Calculated properties

Crystal	System	Theory	Remark	Average high-frequency dielectric constant ε_∞
tetragonal (P42/nmc) HfO2:Y,F with Y at a cation-site fraction of 6.25% and F at an anion-site fraction of 3.12%	relaxed lattice parameters and positions (zero stress), one Hf30Y2O62F2 SQS, no configurational averaging	LDA	not checked against measurements; the cell is held, and may deform if free	5.09
polar orthorhombic (Pca21) Hf0.5Zr0.5O2 with Zn on 9.38% of the cation sites and compensating vacancies on 4.69% of the O sites	stress-free, one quasi-random Zr15Hf14Zn3O61 cell	PBEsol	not checked against measurements	5.21